PET-OMAD-S (machine-learned potential) predicts that MgScZr2C (space group P4/mmm) has a volume of 19 Å³ per atom.